According to r2SCAN+U, cubic PbVO3 has a magnetisation of 0.20 T and a spin polarisation at Fermi level of 100 %.
According to r2SCAN+rVV10, Eu3HgO (Pm-3m) has a magnetisation of 2.14 T and a spin polarisation at Fermi level of 57 %.
At the r2SCAN meta-GGA level, orthorhombic Co5Al (Cmmm, No. 65) shows a magnetisation of 1.42 T and a spin polarisation at Fermi level of -50 %.
According to r2SCAN meta-GGA, monoclinic NaCe4N5 (C2/m, No. 12) has a magnetisation of 0.13 T and a spin polarisation at Fermi level of 91 %.
At the r2SCAN+rVV10 level, tetragonal Cs2TaBr2Cl4 (I4/mmm, No. 139) shows a magnetisation of 0.041 T.
At the r2SCAN+U level, orthorhombic Cd(VO)2(PO4)2 (Fdd2, No. 43) shows a magnetisation of 0.14 T.
At the r2SCAN meta-GGA level, FeInUS3 (Cmcm) shows a magnetisation of 0.081 T and a spin polarisation at Fermi level of -100 %.
At the r2SCAN meta-GGA level, tetragonal ZrNi2Rh (P4/mmm, No. 123) shows a magnetisation of 0.13 T and a spin polarisation at Fermi level of -68 %.
According to r2SCAN+rVV10, monoclinic Li3Cr2PaTe6 (C2/m, No. 12) has a magnetisation of 0.31 T and a spin polarisation at Fermi level of 100 %.
According to r2SCAN meta-GGA, tetragonal FePt2 (I41/amd, No. 141) has a magnetisation of 1.08 T and a spin polarisation at Fermi level of -32 %.
According to r2SCAN+U, triclinic BiFe2SnO6 (P1, No. 1) has a magnetisation of 0.095 T.
According to r2SCAN+U, rhombohedral Sr6InCr(BO3)6 (R-3, No. 148) has a magnetisation of 0.091 T.
According to r2SCAN meta-GGA, Cs4Pu3Si4O17 (C2/m) has a magnetisation of 0.24 T.
According to r2SCAN meta-GGA, Ni9Ga2Al (P4/mmm) has a magnetisation of 0.25 T and a spin polarisation at Fermi level of -60 %.
At the r2SCAN+rVV10 level, triclinic RbAgAuBr6 (P1, No. 1) shows a magnetisation of 0.039 T.
At the r2SCAN+U level, cubic TlUF6 (Fm-3m, No. 225) shows a magnetisation of 0.051 T.
According to r2SCAN meta-GGA, cubic Y12Co6Ge (Im-3, No. 204) has a magnetisation of 0.013 T and a spin polarisation at Fermi level of 5 %.
According to r2SCAN+U+rVV10, tetragonal Tl2AgMnCl6 (I4/m, No. 87) has a magnetisation of 0.19 T and a spin polarisation at Fermi level of 100 %.
At the r2SCAN meta-GGA level, triclinic Rb3RuF6 (P-1, No. 2) shows a magnetisation of 0.062 T.
At the r2SCAN+U level, tetragonal Ba2CoRhO6 (I4/mmm, No. 139) shows a magnetisation of 0.54 T and a spin polarisation at Fermi level of -100 %.
At the r2SCAN meta-GGA level, HfV4B2 (Cmmm) shows a magnetisation of 0.002 T and a spin polarisation at Fermi level of 0.0 %.
According to r2SCAN+U, trigonal YCrWO6 (P-31c, No. 163) has a magnetisation of 0.32 T.
At the r2SCAN+U level, Tl2Co3AcF12 (R-3) shows a magnetisation of 0.42 T and a spin polarisation at Fermi level of -100 %.
At the r2SCAN+U+rVV10 level, triclinic Cu2CrCl6 (P-1, No. 2) shows a magnetisation of 0.13 T and a spin polarisation at Fermi level of 100 %.